{"formula": "AcO", "sg": "P-3m1", "case": "(01-13) surface", "xc": "r²SCAN+rVV10", "work function Φ [eV]": 2.69}
{"formula": "NiRuW2", "sg": "P4/mmm", "case": "(111) facet, spin polarization neglected", "xc": "r²SCAN", "work function Φ [eV]": 5.19}
{"formula": "N35Ti29", "sg": "I4/m", "case": "(001) facet", "xc": "r²SCAN", "work function Φ [eV]": 3.85}
{"formula": "InRh2Ti", "sg": "I4/mmm", "case": "(100) facet", "xc": "r²SCAN", "work function Φ [eV]": 4.33}
{"formula": "CsTe2Zr", "sg": "R-3m", "case": "(11-20) facet", "xc": "r²SCAN+rVV10", "work function Φ [eV]": 2.70}
{"formula": "HfNbSbSeSi2", "sg": "P4/nmm", "case": "(001) facet", "xc": "r²SCAN", "work function Φ [eV]": 4.87}
{"formula": "Au3CuInPd5", "sg": "C2/m", "case": "(40-3) facet", "xc": "r²SCAN", "work function Φ [eV]": 5.01}
{"formula": "Sr3Al10Si2", "sg": "I4/mmm", "case": "(109) surface", "xc": "r²SCAN", "work function Φ [eV]": 3.79}
{"formula": "Ca6Ge5Ni", "sg": "P21/m", "case": "(001) facet, spin polarization neglected", "xc": "PBEsol", "work function Φ [eV]": 2.47}
{"formula": "PtTlPb", "sg": "P4/nmm", "case": "(100) surface", "xc": "r²SCAN+rVV10", "work function Φ [eV]": 4.18}
{"formula": "CoGa5Tm", "sg": "P4/mmm", "case": "(112) facet, spin polarization neglected", "xc": "r²SCAN", "work function Φ [eV]": 4.40}
{"formula": "B2 RhGa", "sg": "Pm-3m", "case": "(110) surface", "xc": "r²SCAN", "work function Φ [eV]": 4.93}
{"formula": "Mg2Nb5Ir5Zn3Sb2", "sg": "Imm2", "case": "(010) surface", "xc": "r²SCAN", "work function Φ [eV]": 4.21}
{"formula": "C4Tl6Zr5", "sg": "P-3m1", "case": "(0001) facet", "xc": "r²SCAN", "work function Φ [eV]": 3.09}
{"formula": "Ti6TaRu7", "sg": "R-3", "case": "(02-21) surface", "xc": "r²SCAN", "work function Φ [eV]": 3.91}
{"formula": "BiNiSe", "sg": "Pmn21", "case": "(110) facet", "xc": "r²SCAN+rVV10", "work function Φ [eV]": 4.47}
{"formula": "Ge3RhSr", "sg": "Cmmm", "case": "(131) facet", "xc": "r²SCAN", "work function Φ [eV]": 3.74}
{"formula": "Ir7Ta", "sg": "Fm-3m", "case": "(110) facet", "xc": "r²SCAN", "work function Φ [eV]": 4.83}
{"formula": "HfN4SiTi", "sg": "P4122", "case": "(001) facet", "xc": "r²SCAN", "work function Φ [eV]": 4.86}
{"formula": "VFeRuAl", "sg": "P4/nmm", "case": "(100) surface, no spin", "xc": "r²SCAN", "work function Φ [eV]": 4.75}
{"formula": "Al3LiPd2", "sg": "P-3m1", "case": "(0001) facet", "xc": "r²SCAN", "work function Φ [eV]": 3.18}
{"formula": "Ge3MoZr4", "sg": "I4/mcm", "case": "(210) facet", "xc": "r²SCAN", "work function Φ [eV]": 3.83}
{"formula": "Sc2CuSi2", "sg": "P4/mbm", "case": "(100) surface", "xc": "r²SCAN", "work function Φ [eV]": 3.86}
{"formula": "KO3W", "sg": "P63/mmc", "case": "(11-22) facet", "xc": "r²SCAN", "work function Φ [eV]": 3.52}
{"formula": "YHfB4", "sg": "P6/mmm", "case": "(10-13) surface", "xc": "r²SCAN", "work function Φ [eV]": 3.10}
{"formula": "Heusler AlPd2Zr", "sg": "Fm-3m", "case": "(331) facet", "xc": "r²SCAN", "work function Φ [eV]": 4.18}
{"formula": "Ru3W", "sg": "P63/mmc", "case": "(20-21) facet", "xc": "r²SCAN", "work function Φ [eV]": 4.83}
{"formula": "Ba2Bi", "sg": "I4/mmm", "case": "(001) facet", "xc": "PBEsol", "work function Φ [eV]": 1.84}
{"formula": "N6Ta3Zr", "sg": "P21/m", "case": "(30-1) facet", "xc": "r²SCAN", "work function Φ [eV]": 4.69}
{"formula": "Sc5Se4Te4", "sg": "C2/m", "case": "(001) facet", "xc": "r²SCAN+rVV10", "work function Φ [eV]": 5.92}
{"formula": "RbTe3W3", "sg": "P63/m", "case": "(10-10) facet", "xc": "r²SCAN+rVV10", "work function Φ [eV]": 2.76}
{"formula": "KSc4O2N3", "sg": "R-3m", "case": "(0001) surface", "xc": "r²SCAN+rVV10", "work function Φ [eV]": 2.03}